| Compound | Method | Remark | Exchange frequency per pathway with a surface atom at 25 °C [s⁻¹] | Exchange frequency per pathway with a surface atom at 100 °C [s⁻¹] | Exchange frequency per pathway with a surface atom at 250 °C [s⁻¹] | Exchange frequency per pathway with a surface atom at 400 °C [s⁻¹] |
|---|---|---|---|---|---|---|
| single Mo adatom on Cu(100) with 0.25 ML Ga substituted into the top layer | transition-state theory on PBEsol with r2SCAN+rVV10's prefactor | not checked against measurements; the adatom is metastable, as it's lower once it enters or rearranges the surface; the added element's arrangement is assumed; the prefactor is assumed, and may be tenfold off | 28000 | 1.1e+06 | 7.4e+07 | 7.6e+08 |